Calculations on the vacancy-Cl pair (V_{C}–Cl_{C}) in 4H-CSi (at two h-type C lattice sites, spin moment 1 μB in the +2 charge state and 0 μB in the +1 charge state, the +2 state being metastable rather than the lowest-energy form) with r2SCAN (remark: such barriers missed their lab check, and real ones can be far lower) yield a classical thermal barrier for electron capture from the 1D configuration-coordinate model, starting charge state +2 of 1.15 eV, a Marcus barrier height for electron trapping at the defect with charge +2 of 0.74 eV, a classical hole-capture energy barrier from the crossing of the configuration-coordinate curves, initial charge +1 of 0.21 eV and a hole capture barrier from Marcus theory (initial charge state +1) of 0.11 eV. Calculations on one CH4 molecule in carbon-bridged OSG (SiCOH) with bridging CH2:O = 1:3 (model Si32C16O48H32) with transition-state theory on PBE0-D3(BJ) on r2SCAN+rVV10 geometries (remark: not checked against measurements; the glass is a bond-switching model; uncertain by an order of magnitude or more; a real film may be far more permeable; in some cells one of the path's saddles is unconfirmed, so the barrier may be too low) yield a log10 P (P in mol m⁻¹ s⁻¹ Pa⁻¹, dilute gas, 25 °C, median of 5 cells) of -30.2, a log10 P (P in mol m⁻¹ s⁻¹ Pa⁻¹, dilute gas, 200 °C, median of 5 cells) of -24.4 and a log10 P (P in mol m⁻¹ s⁻¹ Pa⁻¹, dilute gas, 400 °C, median of 5 cells) of -21.4. Calculations on one impact of a neutral 14 eV Ar atom on graphite (0001) substrate (angle to normal: 60°, impact parameters: 1.79 Å and 1.37 Å (two top-layer C atoms), slab temperature: 0 K) with PBEsol molecular dynamics (remark: not checked against measurements; one trajectory, not a mean) yield a maximum argon penetration past the outermost surface atom (negative if short of it) of -1.87 Å and a greatest recoil energy of any of the slab's atoms of 0.68 eV. Calculations on an O atom (bonded to 1 In and 2 Ga; 3.07 Å from the defect) at an O vacancy holding two H (charge +2; as one H on metal and a hydroxyl; the missing O was bonded to 1 In, 2 Ga and 1 Zn; nearest metals Zn at 1.8 Å, In at 2.0 Å, Ga at 2.4 Å, Ga at 2.8 Å and Ga at 3.2 Å) in amorphous mixed oxide of indium, gallium and zinc in the atomic proportions 1:2:1 with r2SCAN (remark: not checked against measurements; a learned potential made the glass; includes a lasting rearrangement of the glass; without the cell's charged background, about 0.2 eV higher per unit of positive charge; with the core hole its sign may differ) yield an initial-state O 1s core-level binding energy shift relative to the O average in the defect-free film of 0.08 eV and an O 1s BE shift (initial state only, same atom, defective minus pristine) of 0.22 eV. Calculations on a freestanding [100]-oriented nanowire, 0.65 nm in diameter, of intermetallic Al3Sc in No. 221 (wire stoichiometry Al6Sc2, 8 atoms in the 1D unit cell, temperature 300 K, axial current flow) with PBEsol on rescaled r2SCAN geometries (remark: not checked against measurements) yield a ballistic conductance of 3.73 G₀, a G_ballistic/A of 0.872 ×10¹⁵ S/m², a ballistic conductance per unit area relative to bulk of 1.49 and a conductivity ratio σ/σ_bulk assuming equal, constant relaxation times of 0.747. Calculations on an O atom (bonded to 3 In and 1 Ga; 3.44 Å from the defect) at interstitial H (charge -1; as H on metal; nearest metals Ga at 1.8 Å, In at 1.9 Å, In at 2.7 Å, Ga at 2.9 Å and Ga at 3.4 Å) in In-Ga-O in the amorphous phase (In:Ga at. ratio 1:2) with HSE06 on r2SCAN geometries (remark: such values missed their lab check; a learned potential made the glass; usually not the lowest form at this charge) yield a NQCC C_Q for ¹⁷O of 1.55 MHz. With HSE06 ΔSCF on r2SCAN+rVV10 geometries, we obtain for an Al atom (bonded to 2 C and Cl, and to O of the surface) of intact adsorbed AlMe2Cl on bare amorphous InGaZnO4 (coverage 0.86 per nm²) (remark: its lab check passed, but had no case like this; one small patch, and a learned potential made the glass; its calibration, in a metal, may not carry over; at best metastable, as a reacted form is lower) an E_B(Al 2p3/2) (adsorbate-free surface E_vac = 0, calibrated to one experimental line) of 79.15 eV. With ωB97M-V//ωB97X-D3(BJ), we obtain for the gas-phase ion-pair formation e⁻ + InH(NH3) → InH⁻ + NH3⁺ + e⁻ (remark: not checked against measurements) a thermochemical threshold E_th(0 K) of 10.22 eV. Calculations on H interstitial in amorphous Ga-Zn-O (Ga:Zn = 1:1) (E_F − E_CBM = 0, Δμ = 0 with respect to ½H2) with DD-PBE0 (remark: a learned potential made the glass; not checked against measurements; some of its traps are shallow in r2SCAN, and may ionise in a larger cell) yield a standard deviation of the site-dependent formation energy for the charge state q = -1 of 0.32 eV. With CCSD(T)//ωB97X-D3(BJ), we obtain for the gas-phase bond fission of CF3COF yielding CF2CFO + F (parent molecule: trifluoroacetyl fluoride) (remark: not checked against measurements) a bond cleavage energy at 0 K of 5.03 eV. With DD-RSH-CAM, we obtain for vanadium (V, which isn't a vacancy) on Zr's site in ZrO2 in P42/nmc (remark: this method missed its lab check) a highest stable defect charge state of 1 e and a lowest charge state that is stable of -3 e. With r2SCAN, we obtain for TaN (tantalum nitride) in No. 187 (WC prototype, tensile loading in the [0001] direction at fixed hydrostatic pressure P = 4 GPa, other stresses relaxed, stress and strain referenced to equilibrium at P) an ε_trans (⊥ load, ⊥ [2-1-10]) at ε_axial = +1% of -0.2 %, an ε_trans (⊥ load, ⊥ [2-1-10]) at ε_axial = +2.5% of -0.4 %, an ε_trans (⊥ load, ⊥ [2-1-10]) at ε_axial = +5% of -0.8 %, an ε_trans (⊥ load, ⊥ [2-1-10]) at ε_axial = +7.5% of -1.1 %, an ε_trans (⊥ load, ⊥ [2-1-10]) at ε_axial = +10% of -1.3 % and an ε_trans (⊥ load, ⊥ [2-1-10]) at ε_axial = +12.5% of -1.6 %. With CCSD(T)//ωB97X-D3(BJ), we obtain for the gas-phase dissociative electron attachment e⁻ + HOCl → ClO⁻ + H (remark: not checked against measurements) a thermochemical threshold E_th(0 K) of 1.78 eV. With ωB97M-V//ωB97X-D3(BJ), we obtain for gaseous Hf(MeCp)2Me(OMe) (name: methoxo(methyl)bis(methylcyclopentadienyl)hafnium) (remark: not checked against measurements) a first vertical ionization energy of 8.03 eV and an adiabatic ionisation potential (AIP) of 7.52 eV. With r2SCAN + T-matrix and Boltzmann transport, we obtain for interstitial F in bixbyite In2O3 in Ia-3 (charge -1, no free-carrier scattering) (remark: this method missed its lab check on dopants that give free carriers; the defect's scattering is probably a little low) a κ_ph (T = 300 K, n_def = 1 × 10¹⁷ cm⁻³) of 13.4 W/m-K, a κ_lat(300 K) at a defect concentration of 1×10¹⁸ cm⁻³ of 13.4 W/m-K, a lattice thermal conductivity κ_l (300 K, 1e19 defects/cm³) of 13.3 W/m-K, a lattice heat conductivity for 1 × 10²⁰ defects per cubic centimetre at 300 K of 12.6 W/m-K and a lattice thermal conductivity κ_L (300 K, 1e21 defects/cm³) of 9.02 W/m-K. Calculations on the GSF configuration at 50% of the 1/6[11-2] slip vector on (111) in a chemically disordered fcc Au0.5Pd0.5 alloy (unsegregated) with r2SCAN (remark: not checked against measurements) yield a generalised stacking-fault energy (GSFE) of 164 mJ/m². Calculations on the reaction O-H* + HfCp2Cl2 → O-Hf(C5H5)2Cl* + HCl (HfCp2Cl2 = dichlorobis(cyclopentadienyl)hafnium) at a full inhibitor layer of aniline (bound by aniline + OH* → C6H6N* + H2O; 4.2 per nm²) on amorphous HfO2 with 6.7 OH per nm² (1.19 nm² cell, gas at 10 Pa) with transition-state theory on HSE06-D3(BJ)//r2SCAN+rVV10 (remark: not checked against measurements; from a constrained structure, not a true saddle; one patch of a glass that a learned potential made; the final products' energy is unknown; with estimated vibrations) yield a log10 of the net rate per site in s⁻¹ at 150 °C, ignoring competing reactions of -44.3, a log10 of the net rate per site in s⁻¹ at 250 °C, ignoring competing reactions of -35.9 and a log10 of the net rate per site in s⁻¹ at 350 °C, ignoring competing reactions of -30.2. Calculations on Ti in No. 194 (under uniaxial tension along [0001], all other stress components relaxed) with r2SCAN (remark: in r2SCAN the structure is unstable, or nearly so, even before it's strained) yield a strain energy at 1% tensile strain of 0.9 meV/atom, a strain energy at 2.5% tensile strain of 5.2 meV/atom, a strain energy at 5% tensile strain of 20.5 meV/atom, a strain energy at 7.5% tensile strain of 45.6 meV/atom, a strain energy at 10% tensile strain of 78.8 meV/atom and a strain energy at 12.5% tensile strain of 117.6 meV/atom. With ωB97M-V//r2SCAN+rVV10, we obtain for the reaction Zn(acac)* + F* + Hacac(g) → Zn(acac)2* + HF(g) at a top Zn atom (originally bonded to 4 F and 1 O) on surface-fluorinated wurtzite ZnO(10-10), θ(F) = 11.9 nm⁻² (cell area 1.34 nm²) (remark: not checked against measurements; crowded by its periodic images; the surface is metastable, as it has a lower form) a reaction energy ΔE for taking up the ligand of -0.68 eV. Calculations on SiClF adsorbed on silicon-terminated C54-TiSi2(111) after deposition of 17.6 at./nm² of silicon (A = 1.36 nm²) with rev-vdW-DF2 (remark: the surface itself rearranges; the layer rearranges into a lower form than its reference; the layer has a lower arrangement that the search missed; the search may have missed a lower arrangement of the layer) yield a shortest Si-Si bond length at the adsorbate/surface interface of 2.38 Å, a fluorine–silicon bond length in the adsorbate of 1.62 Å and a silicon–chlorine bond length in the adsorbate of 2.08 Å. Calculations on gaseous AlH2(SMe) (name: dihydrido(methanethiolato)aluminium) with PBE0-D3(BJ)//ωB97X-D3(BJ) (remark: not checked against measurements) yield a first vertical ionization energy of 9.36 eV, an adiabatic ionisation potential (AIP) of 8.93 eV, an AEA of 0.50 eV and a vertical photodetachment energy of the anion of 1.27 eV. With BEEF-vdW on rescaled rev-vdW-DF2 geometries, we obtain for the NiAl(110) slab with one As atom substituted at the Al site 4.2 Å below its Al/Ni-terminated surface (remark: the same calculation in rev-vdW-DF2 missed its lab check on pure metals) an energy change on replacing one aluminum atom with arsenic drawn from gaseous AsH3 less 3/2 H2, the removed atom going to solid aluminum of 1.04 eV. With r2SCAN-D4//ωB97X-D3(BJ), we obtain for the gas-phase dissociation C6H5F → Ph + F (parent molecule: fluorobenzene) (remark: not checked against measurements) a bond cleavage energy at 0 K of 5.31 eV. Calculations on the initial uptake of MoO2Cl2 after the inhibitor (dimethylamino)trimethylsilane (100 Pa; a layer with a one-molecule gap in each cell wherever it stays) on bare Mo(110) versus α-cristobalite SiO2(101) with 4.9 single silanols per nm² (precursor partial pressure 10 Pa) with transition-state theory on r2SCAN+rVV10 (no better than guessing on published processes) (remark: this method missed its lab check on sticking probabilities; first steps on ideal surfaces, not a film's selectivity; this approach missed its lab check on selectivity; uptake on Mo(110) may be too high; uptake on hydroxylated cristobalite may be too high) yield a log10 of the uptake rate on Mo(110) over that on hydroxylated cristobalite (250 °C) of 5.6, a log10 of the uptake rate on Mo(110) over that on hydroxylated cristobalite (400 °C) of 5.5 and a log10 of the uptake rate on Mo(110) over that on hydroxylated cristobalite (550 °C) of 5.4.